Crystal & Symmetry & Theory & Result \\
\hline
copper gallium germanide (Cu4GaGe) & Imma & r²SCAN & mean Bader basin volume (Cu) 12.1 Å³; mean Bader basin volume (Ga) 13.5 Å³; mean Bader basin volume (Ge) 15.3 Å³ \\
cesium strontium tin chloride (Cs2SrSnCl6) & Fm-3m & r2SCAN+rVV10 & mean Bader basin volume (Cs) 43.1 Å³; mean Bader basin volume (Sr) 17.8 Å³; mean Bader basin volume (Sn) 20.8 Å³; mean Bader basin volume (Cl) 36.9 Å³ \\
sodium mercury tin iodide (Na2HgSnI6) & R3 & r2SCAN+rVV10 & mean Bader basin volume (Na) 10.1 Å³; mean Bader basin volume (Hg) 30.5 Å³; mean Bader basin volume (Sn) 26.7 Å³; mean Bader basin volume (I) 51.8 Å³ \\
barium rhodium tin antimonide (Ba2Rh4Sn3Sb) & P-4m2 & r²SCAN & mean Bader basin volume (Ba) 25.0 Å³; mean Bader basin volume (Rh) 23.0 Å³; mean Bader basin volume (Sn) 22.3 Å³; mean Bader basin volume (Sb) 24.1 Å³ \\
iron phosphide (Fe4P3) & C2/m & r²SCAN & mean Bader basin volume (Fe) 9.7 Å³; mean Bader basin volume (P) 14.3 Å³ \\
Mo2OCl8 & C2/m & r2SCAN+U+rVV10 & mean Bader basin volume (Mo) 11.2 Å³; mean Bader basin volume (O) 13.6 Å³; mean Bader basin volume (Cl) 30.1 Å³ \\
intermetallic Mg2Pd2Sn & P4/mbm & r²SCAN & mean Bader basin volume (Mg) 5.8 Å³; mean Bader basin volume (Pd) 26.1 Å³; mean Bader basin volume (Sn) 25.5 Å³ \\
intermetallic Ag3Bi & P63/mmc & r²SCAN & mean Bader basin volume (Ag) 18.8 Å³; mean Bader basin volume (Bi) 25.6 Å³ \\
bismuth copper telluride (BiCuTe2) & P2/m & r2SCAN+rVV10 & mean Bader basin volume (Bi) 26.2 Å³; mean Bader basin volume (Cu) 16.0 Å³; mean Bader basin volume (Te) 37.7 Å³ \\
Zr2PS & R3m & r²SCAN & mean Bader basin volume (Zr) 14.3 Å³; mean Bader basin volume (P) 22.1 Å³; mean Bader basin volume (S) 22.9 Å³ \\
LiMn(CO3)(SO4) & P21 & r2SCAN+U & mean Bader basin volume (Li) 3.6 Å³; mean Bader basin volume (Mn) 8.4 Å³; mean Bader basin volume (C) 3.4 Å³; mean Bader basin volume (S) 3.5 Å³; mean Bader basin volume (O) 16.6 Å³ \\
olivine-type NaEuGeO4 & - & r²SCAN & mean Bader basin volume (Na) 8.3 Å³; mean Bader basin volume (Eu) 16.0 Å³; mean Bader basin volume (Ge) 8.1 Å³; mean Bader basin volume (O) 17.0 Å³ \\
Ba2Pd6GeSb & C2/m & r²SCAN & mean Bader basin volume (Ba) 26.9 Å³; mean Bader basin volume (Pd) 22.2 Å³; mean Bader basin volume (Ge) 17.3 Å³; mean Bader basin volume (Sb) 25.8 Å³ \\
copper mercury manganese sulfide (Cu2HgMnS4) & I-42m & r²SCAN & mean Bader basin volume (Cu) 13.2 Å³; mean Bader basin volume (Hg) 23.5 Å³; mean Bader basin volume (Mn) 12.5 Å³; mean Bader basin volume (S) 24.0 Å³ \\
Mg3ZrFe8 & R3m & r²SCAN & mean Bader basin volume (Mg) 5.9 Å³; mean Bader basin volume (Zr) 15.3 Å³; mean Bader basin volume (Fe) 17.6 Å³ \\
intermetallic YSc3Pd2 & Pmc21 & r²SCAN & mean Bader basin volume (Y) 17.7 Å³; mean Bader basin volume (Sc) 13.3 Å³; mean Bader basin volume (Pd) 36.4 Å³ \\
intermetallic YGaAl & Pnma & r²SCAN & mean Bader basin volume (Y) 16.8 Å³; mean Bader basin volume (Ga) 28.0 Å³; mean Bader basin volume (Al) 16.6 Å³ \\
intermetallic Mg3RhSn & Cmcm & r²SCAN & mean Bader basin volume (Mg) 7.0 Å³; mean Bader basin volume (Rh) 39.7 Å³; mean Bader basin volume (Sn) 36.7 Å³ \\
Pb6B10O21 & P-1 & r²SCAN & mean Bader basin volume (Pb) 23.2 Å³; mean Bader basin volume (B) 1.4 Å³; mean Bader basin volume (O) 14.6 Å³ \\
zirconium palladium nitride (Zr4PdN2) & Cmcm & r²SCAN & mean Bader basin volume (Zr) 14.5 Å³; mean Bader basin volume (Pd) 25.9 Å³; mean Bader basin volume (N) 13.2 Å³ \\
C18H20Br2N4O6 & P-1 & r2SCAN+rVV10 & mean Bader basin volume (C) 8.5 Å³; mean Bader basin volume (H) 5.3 Å³; mean Bader basin volume (O) 17.3 Å³; mean Bader basin volume (N) 13.4 Å³; mean Bader basin volume (Br) 37.1 Å³ \\
C2H6N4O & P21/c & r2SCAN+rVV10 & mean Bader basin volume (C) 5.4 Å³; mean Bader basin volume (H) 2.7 Å³; mean Bader basin volume (O) 17.4 Å³; mean Bader basin volume (N) 17.0 Å³ \\
calcium silver arsenide (CaAgAs) & Pnma & r²SCAN & mean Bader basin volume (Ca) 13.9 Å³; mean Bader basin volume (Ag) 21.4 Å³; mean Bader basin volume (As) 29.0 Å³ \\
Y8GaAl2 & C2/m & r²SCAN & mean Bader basin volume (Y) 23.2 Å³; mean Bader basin volume (Ga) 41.0 Å³; mean Bader basin volume (Al) 41.5 Å³ \\
intermetallic Y3NiHg2In3 & P-62m & r²SCAN & mean Bader basin volume (Y) 16.7 Å³; mean Bader basin volume (Ni) 18.5 Å³; mean Bader basin volume (Hg) 31.5 Å³; mean Bader basin volume (In) 24.7 Å³ \\
Na3Cd2TcO6 & C2/m & r²SCAN & mean Bader basin volume (Na) 8.0 Å³; mean Bader basin volume (Cd) 14.6 Å³; mean Bader basin volume (Tc) 9.8 Å³; mean Bader basin volume (O) 14.1 Å³ \\
intermetallic BaCa2Pt & Cmcm & r²SCAN & mean Bader basin volume (Ba) 37.6 Å³; mean Bader basin volume (Ca) 26.5 Å³; mean Bader basin volume (Pt) 50.7 Å³ \\
sodium manganese zirconium telluride (Na2MnZr2Te6) & C2/m & r2SCAN+rVV10 & mean Bader basin volume (Na) 9.9 Å³; mean Bader basin volume (Mn) 13.9 Å³; mean Bader basin volume (Zr) 15.1 Å³; mean Bader basin volume (Te) 44.4 Å³ \\
Bi4O5I2 & P21 & r²SCAN & mean Bader basin volume (Bi) 21.0 Å³; mean Bader basin volume (O) 13.8 Å³; mean Bader basin volume (I) 45.3 Å³ \\
cesium copper fluoride (Cs4Cu3F10) & C2/m & r2SCAN+U & mean Bader basin volume (Cs) 33.7 Å³; mean Bader basin volume (Cu) 8.9 Å³; mean Bader basin volume (F) 14.7 Å³ \\
calcium aluminum silicide (Ca3Al2Si2) & Immm & r²SCAN & mean Bader basin volume (Ca) 15.5 Å³; mean Bader basin volume (Al) 17.6 Å³; mean Bader basin volume (Si) 42.6 Å³ \\
Sr5Ag2In & I4/mcm & r²SCAN & mean Bader basin volume (Sr) 26.2 Å³; mean Bader basin volume (Ag) 44.5 Å³; mean Bader basin volume (In) 73.3 Å³ \\